{"compound": "bilayer of BiTeBr (Te-Bi-Br from the bottom) on BiTeBr (Br-Bi-Te from the bottom) sliding from AcB CaB to AcB AbC stacking", "system": "atomic planes listed from the bottom, A/B/C for anions and a/b/c for cations", "method": "r2SCAN+rVV10", "remark": "not checked against measurements", "energy barrier per unit area for interlayer sliding [meV/Å²]": 1.411, "critical shear stress for interlayer sliding [MPa]": 292, "2D elastic stiffness constant C11 of the monolayer [N/m]": 32.3, "2D elastic stiffness constant C12 of the monolayer [N/m]": 8.6}